At the hybrid DFT (HSE06) level, ordered Cd₀.₅Zn₀.₅S [Pna2₁, no. 33] shows an atomic volume of 22.6 A^3/atom. According to HSE06+D3, carbon diselenide (CSe₂) [Pa-3, no. 205] has a C44 of 2.05 GPa and a Poisson's ratio (Hill) of 0.279. At the PBEsol+DMFT level, Pd₃Sn [Fm-3m, no. 225] shows a calculated energy gap of 0.00 eV. At the AM05+SOC level, RuNiSi [P4/nmm, no. 129] (on the lattice of PtNiSi) shows a mean density of states in a window of roughly ±0.2 eV centred on EF of 1.140 states/eV per atom, a maximum site-projected spin moment of 0.619 μB and a max. abs. orbital moment on a single atom of 0.041 μB.